DFT results

When Si-site Ag (Ag_{Si}) in 4H-SiC (Si_h site, net magnetic moment 2 μB when the charge is -1 and 1 μB when it is -2) is calculated with DD-r2SCAN + one-dimensional multiphonon theory with HSE06 coupling (remark: the spin is unsure; from an extrapolated curve; other routes probably dominate; such values missed their lab check badly, and real capture can be far faster), the direct NMP electron capture cross section, 300 K, charge state -1 is 1.1e-22 cm².